Calculated properties

According to r2SCAN+rVV10, Zn4MnTe5 (I-4) has a bulk over shear modulus of 2.33, a longitudinal sound speed of 3.77 km/s, a transverse sound speed of 1.97 km/s, a mean sound speed of 2.20 km/s, a Debye temperature of 214 K and a minimum lattice thermal conductivity of 0.46 W/(m K).
At the r2SCAN level, Sc4Au2ZnGa (R-3m) shows a colour CIELAB (L*) of 70, a colour CIELAB (a*) of 0.00, a colour CIELAB (b*) of -2 and a colour CIELAB (C*) of 2.